First-principles data

Q: What does r²SCAN+rVV10//rev-vdW-DF2 give for CH2C(O)O* → CH2* + CO2* on Cu(111) (remark: the same calculation in rev-vdW-DF2 missed its lab check)?
A: The activation barrier from the adsorbed reactant is 1.25 eV.

Q: What does scalar-relativistic r²SCAN give for the arsenic–cesium neutral-atom pair in isolation (for the lowest state found, signed by the polarity of the cesium end)?
A: The dipole moment (2.2 Å apart) is 6.42 D, the dipole moment (2.4 Å apart) is 7.14 D, the dipole moment (2.6 Å apart) is 7.44 D and the dipole moment (2.8 Å apart) is 8.51 D.

Q: What does r²SCAN give for W at the (11-21)[1-100] symmetric tilt grain boundary in hcp Ru (1.19 solute atoms per nm²) (remark: this method missed its lab check)?
A: The segregation energy from its most stable site in bulk Ru (negative if bound) (most stable site) is -0.17 eV.

Q: What does DD-PBE0 on HSE06 geometries give for a substitutional carbon atom paired with interstitial cobalt in silicon (charge 0, spin 1/2, about C2v symmetry, nucleus: Si with 4 Si at 2.33 to 2.40 Å and 1 Co at 2.34 Å, 2.34 Å from the atom with the most spin, mean of 2 alike)?
A: The net spin on the atom (in its Voronoi cell) is 0.026 electrons.

Q: What does transition-state theory on r²SCAN+rVV10 give for the reaction O-H* + Hf(NMe2)4 → O-Hf(NMe2)3* + HNMe2 (Hf(NMe2)4 = tetrakis(dimethylamido)hafnium) at a full inhibitor layer of CF3COOH (bound by CF3COOH + OH* → C2O2F3* + H2O; 3.4 per nm²), less one molecule per cell, on a-SiO2 with an OH site density of 4.1 sites/nm² (at a gas pressure of 10 Pa, in a 1.45 nm² simulation cell) (remark: not checked against measurements; from a constrained structure, not a true saddle; one patch of a glass that a learned potential made; the slab has a lower form; with estimated vibrations)?
A: The log10 of the prefactor of the reaction from the adsorbed state in s⁻¹ (250 °C) is 9.9 and the log10 of the rate constant of the reaction from the adsorbed state in s⁻¹ (250 °C) is 7.2.

Task: estimate the r²SCAN + Landauer transport result for the Pd3Si-terminated Fe2P-type Pd2Si(0001) / 4 atomic planes of hcp Ru(0001) / Pd3Si-terminated Fe2P-type Pd2Si(0001) junction (layers given from bottom to top, coincidence supercell of 3:19:3 surface cells, strain ≤ 3.3%, close-packed directions rotated by 3° then 3° from one crystal to the next, both leads in the same orientation) (remark: this method missed its lab check on sharp joins of pure metals; an idealized interface; may not be converged; a lower structure may exist).
Answer: specific resistance 3.74 fΩ m², mean electron reflection probability 64.9 % and Landauer conductance per area 0.1734 ×10¹⁵ S/m²

Q: What does HISS + one-dimensional multiphonon theory with HSE06 coupling give for Na on Hf's site in monoclinic HfO2 (P21/c) (net spin 1 μB at charge 0 and 0 μB at charge -1, in a metastable form at charge 0) (remark: the host also self-traps holes; from an extrapolated curve; near or past the s-wave limit, so it only shows fast capture; such values missed their lab check badly, and real capture can be far faster)?
A: The direct multiphonon capture cross-section at 300 K (hole capture at charge -1) is 5.8e-13 cm².

Task: estimate the rev-vdW-DF2//PBE0-D3(BJ) result for the gas-phase reaction Al(C2H5)2Cp → Al(C2H5)2 + Cp (remark: not checked against measurements).
Answer: reaction enthalpy at 298 K 314.8 kJ/mol

Task: estimate the B2GP-PLYP-D3(BJ)//ωB97X-D3(BJ) result for dissociative electron attachment to gas-phase InF2(NH2) forming NH2⁻ and InF2 (remark: not checked against measurements).
Answer: thermochemical threshold energy at 0 K 2.22 eV

Q: What does PBEsol on r²SCAN geometries give for Ni solute in tantalum disilicide (No. 180) (chemical potentials bounded by the elemental phases or spontaneous vacancy formation, competing compounds not considered) (remark: not checked against measurements)?
A: The equilibrium activation energy of diffusion as an interstitial, from its most stable site (Ta-rich) is 3.71 eV and the equilibrium activation energy of diffusion as an interstitial, from its most stable site (Si-rich) is 2.98 eV.

Q: What does rev-vdW-DF2 give for adsorbed NH2NH on Rh(111) with preadsorbed CH2CHCH2 at 2.0 per nm² (cell cross-section 1.01 nm^2) (remark: this method missed its lab check on clean surfaces)?
A: The formation energy (against NH3(g) and H2(g)) is 0.75 eV and the change in adsorption energy from the clean surface (positive if weaker) is 0.30 eV.

Q: What does HSE give for a vacancy of O next to a vacancy of O in monoclinic ZrO2 (P21/c) (charge -1, spin 1/2, on the O site with 4 Zr at a mean 2.21 Å and the O site with 4 Zr at a mean 2.21 Å, about Ci symmetry, nucleus: O with 3 Zr at 2.06 to 2.12 Å, 2.06 Å from the atom with the most spin, mean of 2 alike) (remark: the sign means little, as η is near 1)?
A: The quadrupole coupling eQVzz/h of ¹⁷O is -0.57 MHz and the field-gradient asymmetry η is 0.93.

Q: What does r²SCAN ΔSCF on r²SCAN+rVV10 geometries give for a Se atom (bonded to 3 Ir of the surface) of reacted H2Se (split into Se (on Ir) and 2 × H (on Ir)) on Ir(111) (clean surface) (adsorbed at a surface density of 0.98 × 10¹⁴ per cm²) (remark: not checked against measurements; other products may be lower)?
A: The core-level Se 3d5/2 binding-energy shift (relative to Se bonded to 2 H in gaseous H2Se, after adding the adsorbate-free surface's work function) is -2.52 eV, the initial-state part of the Se 3d5/2 shift (relative to Se bonded to 2 H in gaseous H2Se, after adding the adsorbate-free surface's work function) is 1.82 eV and the final-state (screening) part of the Se 3d5/2 shift (relative to Se bonded to 2 H in gaseous H2Se, after adding the adsorbate-free surface's work function) is -4.34 eV.

Q: What does transition-state theory on optB88-vdW//r²SCAN+rVV10 give for MoCl5 adsorbed on a full inhibitor layer of trimethoxy(phenyl)silane (bound by SiPh(OMe)3 → SiC9H13O3* + ½ H2; 1.3 per nm²) on bare W(110) slab (simulation cell cross-section 1.48 nm²) (remark: not checked against measurements; with estimated vibrations)?
A: The Arrhenius activation energy of molecular desorption (400 °C) is 3.16 eV, the log10 of the rate constant of molecular desorption in s⁻¹ (250 °C) is -11.8, the log10 of the rate constant of molecular desorption in s⁻¹ (400 °C) is -5.0 and the log10 of the rate constant of molecular desorption in s⁻¹ (550 °C) is -0.7.

Q: What does r²SCAN + T-matrix and Boltzmann transport give for Be on Ga's site in ZnInGaO4 (R3m) (ordered model, charge -1, no free-carrier scattering, 1e20 defects/cm³, averaged over directions) (remark: this method missed its lab check on dopants that give free carriers; the real, disordered material conducts heat much less well)?
A: The lattice thermal conductivity at 300 K (with only the defect's mass change) is 23.9 W/(m K).

Task: estimate the r²SCAN result for an O atom (bonded to 3 Ga; 3.35 Å from the defect) at an O vacancy (charge +2; the missing O was bonded to 3 Ga; nearest metals Ga at 2.0 Å, Ga at 2.1 Å, Ga at 2.2 Å, Ga at 2.9 Å and Ga at 3.5 Å) in amorphous In-Ga-Zn oxide (In:Ga:Zn = 1:4:1) (remark: not checked against measurements; a learned potential made the glass; includes a lasting rearrangement of the glass; without the cell's charged background, about 0.2 eV higher per unit of positive charge; with the core hole its sign may differ).
Answer: initial-state O 1s binding-energy shift (relative to its element's mean in the defect-free film) 0.48 eV and initial-state O 1s binding-energy shift (relative to the same atom without the defect) 0.28 eV